Simulation summary

BiMgBa2N in P4/mmm, No. 123 by DFT-HSE06 → theoretical band gap 0.00 eV
TaCoTe2 in P2_1/c, No. 14 by DFT-PBE → theoretical band gap 0.00 eV
AuNb2C in P6_3/mmc, No. 194 by DFT-r2SCAN → theoretical band gap 0.00 eV
GaPdTiLi in F-43m, No. 216 by r²SCAN+rVV10 → theoretical band gap 0.00 eV
AuRbCl3 in I4/mmm, No. 139 by DFT-HSE06 → theoretical band gap 0.78 eV
CsHgBr in P63/mmc by DFT-HSE06 → theoretical band gap 2.87 eV
gold(III) oxide chloride in Pmmn, No. 59 by optB86b-vdW → theoretical band gap 0.49 eV
In2TeS in R3m, No. 160, start: r²SCAN by GW (G₀W₀@r²SCAN) → theoretical band gap 1.08 eV